## GaB₂N₂ [P3̄m1]
r2SCAN+rVV10 results
average volume per atom: 10.8 Å³ per atom